Simulation summary

Crystal & Symmetry & Method & Formation energy from the elements [eV/atom] \\
\hline
Cs2ReI6 & Fm-3m & r²SCAN & -0.91 \\
triclinic Ge$_4$Te$_2$SeS & P1, triclinic & PBE & -0.14 \\
triclinic CrVMoO$_7$ & P$\bar{1}$, triclinic & r²SCAN & -2.33 \\
K2MnSnP & P-42m & r²SCAN & -0.46 \\